Computed values

Within r2SCAN, orthorhombic PtPd₃S₄ (space group Fmmm) is found to have a VRH shear modulus G of 24.62 GPa, an isotropic Young's modulus in the Voigt–Reuss–Hill (VRH) scheme of 69.07 GPa, an enthalpy of mixing ΔH_mix from the P42/mmc end members PtS and PdS of -1.176 meV atom⁻¹, a Hill-averaged Poisson ratio of 0.403, an aggregate compressional wave velocity V_P of 4.614 km/s and an isotropic aggregate V_S of 1.863 km/s.

As substituting for Se (As_Se) in hexagonal Mo₂SeTe₃ (space group P-6m2) (1 in every 6 substituted) was studied in rev-vdW-DF2, where its lattice constant a equals 3.484 angstrom, its unit cell dimension c equals 27.27 angstrom, its mean distance between the dopant and its 3 nearest neighbours equals 2.552 angstrom and its ΔV_atom/V_atom equals -0.729 %.

Within r2SCAN, a neutral Si-site vacancy (V_Si) in stishovite (SiO₂) (space group P4₂/mnm) (-3.6% biaxial (001) strain, 24-atom supercell, Si-rich conditions) (remark: doubtful: it includes the strain energy of another functional's geometry) is found to have an E_f of 14.9 eV.

Within vdW-DF-cx, the (001) surface of NiO (space group Fm-3m) (8.4 Å film) (remark: not the ground state) is found to have a DOS within ~0.2 eV of E_F of 0.825 states/eV per atom and a maximum local spin moment of 1.315 μB.

orthorhombic Sn₂SiGeO₈ (space group Immm) was studied in r2SCAN, where its bulk modulus equals 243 GPa.

Within PBE+D3(BJ), orthorhombic AlInCu₂O₄ (space group Pnnm) is found to have a calculated band-gap energy of 1.0 eV.

Within PBE, the (100) orthorhombic NiCo₂Si₆ surface (space group Immm) (7.5 Å slab) is found to have a DOS within ~0.2 eV of E_F of 0.518 states/eV per atom.

Within GLLB-SC, rhombohedral MoS₂ is found to have a calculated band-gap energy of 1.2 eV.

The (100) surface of CaMgH4 (space group P21/m) (5.8 Å film) was studied in HSE06+D3(BJ), where its electron affinity (EA) equals 2.5 eV.

Within r2SCAN, Fe3Al (space group Fm-3m) is found to have a net magnetization of 1.8 μ_B/atom. Experimentally, it has a saturation moment per atom of 1.3 μB.

the (111) cubic PdTe₂ surface (space group Pa-3) (7.6 Å slab) was studied in r2SCAN, where its γ_surf equals 0.5 J m-2.

Within r2SCAN+D3(BJ), the (11-20) surface of InGaPAs (space group R3m) (10.4 Å film) is found to have an electron affinity (EA) of 4.1 eV.